aluminium nitride [Fm-3m], -0.8% biaxial strain in the (111) plane / PBE+D2 / calculated band gap 4.61 eV [lab value: AlN (phase not stated): band gap 6.0 eV (gate dielectric)]
ZrSn3S8 [R-3m], +0.8% uniaxial strain along [0001] / PBE (remark: without LO-TO splitting) / highest zone-center phonon frequency 314 cm⁻¹